DFT results

| compound | case | theory | remark | result |
|---|---|---|---|---|
| otherwise H-passivated (111) surface of Si | band of the Si-Si stretch of SiH bonded to two Cl and Si (mixed with the motion of the slab's own bonds; symmetric Si-Cl stretch of Cl bonded to Si; one mode per cell) at the reacting site after the step SiH2Cl2(g) → SiHCl2* + H* (at two neighbouring top atoms (bare Si and bare Si)), cell area 1.2 nm² | r²SCAN+rVV10 | the product may have lower forms | average length of the stretching bonds 2.338 angstrom; Cartesian IFC between the bonded atoms in the bond direction 9.1 eV/Å² |
| hydroxylated (101) face of α-cristobalite SiO2 with 4.9 OH nm⁻² present as single silanols | band of the Si-O stretch of OH bonded to Si (mixed with the motion of the slab's own bonds; bend of OH bonded to Si; the highest in wavenumber of 3 such; one mode per cell) at the reacting site after the step O-H* + Si(nPr)(OMe)3 → O-Si(nPr)(OMe)2* + MeOH, cell area 1.6 nm² | r²SCAN+rVV10 | the product may have lower forms | average length of the stretching bonds 1.607 angstrom; Cartesian IFC between the bonded atoms in the bond direction 29.6 eV/Å²; band composition (share of the assigned motion) 36 % |
| β-Si3N4(0001) with 6.0 NH2 and 6.0 NH per nm² | band of the symmetric N-H stretch of weakly hydrogen-bonded NH2 bonded to Si (one mode per cell) at the reacting site after the step N-MoCl4* + NH3 → N-MoCl3(NH2)* + HCl (earlier: MoCl5 binds at N-H and loses Cl as HCl; one surface proton had also moved), 1.5 nm² cell | PBEsol | the product may have lower forms | average length of the stretching bonds 1.025 angstrom |
| clean Ge(100)-p(2×2) with buckled dimers | band of the Hf-Cl stretch of Cl bonded to Ge and Hf (one mode per cell) at the reacting site after the step HfCl4 → HfCl3* + Cl*, cell area 1.3 nm² | PBEsol | the product may have lower forms | average length of the stretching bonds 2.430 angstrom |